## Ca2Bi2O5 [P-1]
DFT (r2SCAN) results
energy offset between the first and second valence bands: 0.01 eV

## C5H2Br2S3 [P2_1/c]
r2SCAN+rVV10 results
energy offset between the first and second valence bands: 0.00 eV

## FrRb4I5 [R-3m]
r2SCAN+rVV10 results
energy offset between the first and second valence bands: 0.00 eV

## Na2VPN4 [I-4]
DFT (r2SCAN) results
energy offset between the first and second valence bands: 0.00 eV